r2SCAN+rVV10 gives a shorted thin-film capacitor of wurtzite-structured AlN(0001) with O-terminated RuO2(101) as top and bottom electrodes (8 cation planes thick, rutile RuO2 strained to fit the film, single domain, at the interface that the polarization points away from) (remark: not checked against measurements; an electrode reconstructed; an interface reacted) an areal density of contacts from the film's Al to the electrode's O of 16.0 per nm², a shortest length of contacts from the film's Al to the electrode's O of 1.81 Å, a mean length of contacts from the film's Al to the electrode's O of 1.85 Å, an areal density of contacts from the film's N to the electrode's Ru of 14.0 per nm², a shortest length of contacts from the film's N to the electrode's Ru of 1.91 Å and a mean length of contacts from the film's N to the electrode's Ru of 2.12 Å.
r2SCAN+rVV10 gives a shorted thin-film capacitor of wurtzite-structured AlN(0001) with O-terminated IrO2(101) as top and bottom electrodes (8 cation planes thick, rutile IrO2 strained to fit the film, single domain, at the interface that the polarization points away from) (remark: not checked against measurements; an electrode reconstructed; an interface reacted) an areal density of contacts from the film's Al to the electrode's O of 16.0 per nm², a shortest length of contacts from the film's Al to the electrode's O of 1.74 Å, a mean length of contacts from the film's Al to the electrode's O of 1.84 Å, an areal density of contacts from the film's N to the electrode's Ir of 14.0 per nm², a shortest length of contacts from the film's N to the electrode's Ir of 1.86 Å and a mean length of contacts from the film's N to the electrode's Ir of 2.03 Å.
r2SCAN+rVV10 gives a shorted PbTiO3 FeCAP (P4mm phase, (001) orientation) with SrO-terminated SrRuO3(001) on both sides (17 cation planes thick, ending in TiO2, cubic perovskite SrRuO3 strained to fit the film, abrupt single-domain model, with Al in place of all the outermost cations at its top interface, polarized toward the top interface, reached by spontaneous reversal from the opposite polarity, at the interface that the polarization points toward) (remark: not checked against measurements; the film reconstructed here) an areal density of contacts from the film's Al to the electrode's O of 6.6 per nm², a shortest length of contacts from the film's Al to the electrode's O of 1.88 Å, a mean length of contacts from the film's Al to the electrode's O of 1.88 Å, an areal density of contacts from the film's O to the electrode's Sr of 26.6 per nm², a shortest length of contacts from the film's O to the electrode's Sr of 2.69 Å and a mean length of contacts from the film's O to the electrode's Sr of 2.69 Å.